DFT results

DFT (PBEsol) predicts that tetragonal Cd2HgSeTe2 (space group #119) has an elastic constant C44 of 20.64 GPa, a Poisson's ratio (Hill average) of 0.356, a longitudinal speed of sound in a polycrystal of 3.134 km/s, a transverse speed of sound in a polycrystal of 1.483 km/s and an elastic Debye temperature of 156.1 K.
PET-OMAD-S (machine-learned potential) gives hexagonal Li3Sb (space group P63/mmc) an elastic constant C44 of 14.16 GPa, a highest zone-centre vibration of the computed cell of 423.7 cm⁻¹, a Poisson's ratio (Hill average) of 0.182, a longitudinal speed of sound in a polycrystal of 4.395 km/s, a transverse speed of sound in a polycrystal of 2.740 km/s and an elastic Debye temperature of 335.5 K.
DFT (PBEsol) gives cubic Li2PdSb (space group #216) an elastic constant C44 of 59.94 GPa and a Poisson's ratio (Hill average) of 0.317.
DFT (PBEsol) gives L12 HfRh3 an elastic constant C44 of 170.5 GPa, a Poisson's ratio (Hill average) of 0.283, a longitudinal speed of sound in a polycrystal of 5.513 km/s, a transverse speed of sound in a polycrystal of 3.033 km/s and an elastic Debye temperature of 410.4 K. As measured, HfRh3 (Pm-3m) has a Debye temperature of 400 K (Cu3Au type, calorimetric, annealed 3 h at 1700 °C, low-temperature specific heat).
DFT (PBEsol) predicts that trigonal BaPb2As2 (space group #164) has an elastic constant C44 of 18.64 GPa and a Poisson's ratio (Hill average) of 0.405.
PET-OMAD-S (machine-learned potential) predicts that TaAs2 (space group I4/mmm) has an elastic constant C44 of 72.88 GPa, a Poisson's ratio (Hill average) of 0.256, a longitudinal speed of sound in a polycrystal of 4.796 km/s, a transverse speed of sound in a polycrystal of 2.747 km/s and an elastic Debye temperature of 357.5 K.
PET-OMAD-S (machine-learned potential) predicts that tetragonal KNaTe (space group #129) has an elastic constant C44 of 9.55 GPa, a Poisson's ratio (Hill average) of 0.266, a longitudinal speed of sound in a polycrystal of 3.048 km/s, a transverse speed of sound in a polycrystal of 1.720 km/s and an elastic Debye temperature of 175.6 K.
PET-OMat-S (machine-learned potential) predicts that InAuCuSb (space group P3m1) has an elastic constant C44 of 32.29 GPa, a Poisson's ratio (Hill average) of 0.371, a longitudinal speed of sound in a polycrystal of 3.351 km/s, a transverse speed of sound in a polycrystal of 1.518 km/s and an elastic Debye temperature of 184.0 K.
PET-OMAD-S (machine-learned potential) gives tetragonal TiNb2Ru3 (space group #123) an elastic constant C44 of 72.24 GPa, a Poisson's ratio (Hill average) of 0.366, a longitudinal speed of sound in a polycrystal of 5.686 km/s, a transverse speed of sound in a polycrystal of 2.612 km/s and an elastic Debye temperature of 355.4 K.
PET-OMAD-S (machine-learned potential) gives Ga2AlP2Sb (space group I-4m2) an elastic constant C44 of 46.26 GPa, a Poisson's ratio (Hill average) of 0.276, a Vickers hardness (empirical estimate) of 5.377 GPa, a longitudinal speed of sound in a polycrystal of 5.200 km/s, a transverse speed of sound in a polycrystal of 2.891 km/s and an elastic Debye temperature of 338.3 K.
PET-MAD-S 1.6 (machine-learned potential) gives trigonal AuPd2In (space group #164) (on the lattice of AuAg2In) an elastic constant C44 of 22.54 GPa, a Poisson's ratio (Hill average) of 0.376, a longitudinal speed of sound in a polycrystal of 3.237 km/s, a transverse speed of sound in a polycrystal of 1.444 km/s and an elastic Debye temperature of 182.4 K.
PET-OMat-S+D3(BJ) (machine-learned potential) gives rhombohedral Sc4C3 (space group #166) an elastic constant C44 of 53.28 GPa, a Poisson's ratio (Hill average) of 0.355, a longitudinal speed of sound in a polycrystal of 7.283 km/s, a transverse speed of sound in a polycrystal of 3.450 km/s and an elastic Debye temperature of 461.7 K.
SevenNet-0 (machine-learned potential) gives NiAs-type ScTe (space group #194) an elastic constant C44 of 42.62 GPa, a Poisson's ratio (Hill average) of 0.336, a longitudinal speed of sound in a polycrystal of 4.146 km/s, a transverse speed of sound in a polycrystal of 2.063 km/s and an elastic Debye temperature of 233.8 K.
PET-OMat-S (machine-learned potential) gives tetragonal BGa2AlN4 (space group #111) an elastic constant C44 of 179.9 GPa, a Poisson's ratio (Hill average) of 0.227, a Vickers hardness (empirical estimate) of 21.13 GPa, a longitudinal speed of sound in a polycrystal of 8.965 km/s, a transverse speed of sound in a polycrystal of 5.329 km/s and an elastic Debye temperature of 820.1 K.
PET-OMat-S (machine-learned potential) predicts that ScInAlN3 (space group P3m1) has an elastic constant C44 of 96.83 GPa, a Poisson's ratio (Hill average) of 0.260, a longitudinal speed of sound in a polycrystal of 7.666 km/s, a transverse speed of sound in a polycrystal of 4.368 km/s and an elastic Debye temperature of 650.0 K.
DFT (PBEsol) predicts that rock-salt MgS (space group Fm-3m) (at 10 GPa) has an elastic constant C44 of 60.02 GPa, a Poisson's ratio (Hill average) of 0.247, a longitudinal speed of sound in a polycrystal of 8.458 km/s, a transverse speed of sound in a polycrystal of 4.903 km/s and an elastic Debye temperature of 647.5 K.
MACE-MPA-0 (machine-learned potential) predicts that hexagonal NiSb has an elastic constant C44 of 65.30 GPa, a Poisson's ratio (Hill average) of 0.276, a longitudinal speed of sound in a polycrystal of 4.680 km/s, a transverse speed of sound in a polycrystal of 2.605 km/s and an elastic Debye temperature of 331.1 K.
PET-OMat-S (machine-learned potential) predicts that hexagonal VB2 (space group #191) (on the lattice of TaB2) has an elastic constant C44 of 105.5 GPa, a Poisson's ratio (Hill average) of 0.106, a longitudinal speed of sound in a polycrystal of 8.461 km/s, a transverse speed of sound in a polycrystal of 5.619 km/s and an elastic Debye temperature of 872.7 K. When unstrained VB2 (P6/mmm) is measured, the Debye temperature is 693 K (calorimetric, low temperature, acoustic modes only convention, low-temperature heat capacity).
PET-MAD-S 1.6 (machine-learned potential) predicts that trigonal CaPb2P2 (space group #164) has an elastic constant C44 of 6.59 GPa, a Poisson's ratio (Hill average) of 0.315, a longitudinal speed of sound in a polycrystal of 2.887 km/s, a transverse speed of sound in a polycrystal of 1.500 km/s and an elastic Debye temperature of 164.9 K.
PET-OMAD-S (machine-learned potential) gives tetragonal Hf2Si (space group #140) an elastic constant C44 of 89.67 GPa, a Poisson's ratio (Hill average) of 0.244, a longitudinal speed of sound in a polycrystal of 4.418 km/s, a transverse speed of sound in a polycrystal of 2.572 km/s and an elastic Debye temperature of 322.8 K.
PET-OMAD-S (machine-learned potential) gives rhombohedral SnSi7 (space group #160) an elastic constant C44 of 33.15 GPa, a Poisson's ratio (Hill average) of 0.284, a Vickers hardness (empirical estimate) of 5.964 GPa, a longitudinal speed of sound in a polycrystal of 6.577 km/s, a transverse speed of sound in a polycrystal of 3.610 km/s and an elastic Debye temperature of 430.3 K.
PET-OMAD-S (machine-learned potential) predicts that rhombohedral YScAl2N4 (space group #166) has an elastic constant C44 of 117.2 GPa, a Poisson's ratio (Hill average) of 0.245, a longitudinal speed of sound in a polycrystal of 8.757 km/s, a transverse speed of sound in a polycrystal of 5.088 km/s and an elastic Debye temperature of 768.3 K.
Stillinger-Weber (force field) predicts that trigonal Hg2ZnS3 (space group #156) has an elastic constant C44 of 23.48 GPa, a Poisson's ratio (Hill average) of 0.350, a longitudinal speed of sound in a polycrystal of 4.198 km/s, a transverse speed of sound in a polycrystal of 2.019 km/s and an elastic Debye temperature of 236.9 K.
r2SCAN meta-GGA gives cubic RuTi (space group #221) (on the lattice of RuAl) an elastic constant C44 of 119.7 GPa, a Drude plasma energy (mean over directions) of 5.444 eV, a resistivity times mean free path, ρλ (mean over directions) of 13.47 10⁻¹⁶ Ω m², a Poisson's ratio (Hill average) of 0.301, a longitudinal speed of sound in a polycrystal of 7.453 km/s and a transverse speed of sound in a polycrystal of 3.975 km/s.